Calculated properties

We ran transition-state theory on r2SCAN+rVV10 (no better than guessing on published processes) on the initial uptake of SiHCl3 with no inhibitor on pristine p(2×2) Ge(100) with tilted dimers versus an amorphous SiO$_{2}$ surface with a coverage of 4.1 OH per nm² (p$_{precursor}$ = 10 Pa) (remark: this method missed its lab check on sticking probabilities; first steps on ideal surfaces, not a film's selectivity; one patch of a glass that a learned potential made; the limits are for a further step that takes 1 s or no time; the slab has a lower form; this approach missed its lab check on selectivity) and found that its lower limit of the log10 uptake rate ratio (bare Ge/SiO$_{2}$) at 500 °C is 1.0, its lower limit of the log10 uptake rate ratio (bare Ge/SiO$_{2}$) at 600 °C is -0.3, its upper-bound log10 relative uptake rate on clean, unpassivated Ge with respect to SiO$_{2}$ at 500 °C is 2.7 and its upper-bound log10 relative uptake rate on clean, unpassivated Ge with respect to SiO$_{2}$ at 600 °C is 2.6.